Computed values

formula & case & theory & mean bond length d_Be–Sb from the defect Be to its 3 nearest Sb atoms (64-atom host supercell, 1×1×1 k-mesh) [Å] & net spin magnetic moment [Bohr magnetons] \\
\hline
cubic GaSb & vacancy–Be defect pair (V$_{Sb}$–Be$_{Ga}$), charge state 0, Cs symmetry & r2SCAN & 2.420 & 0 \\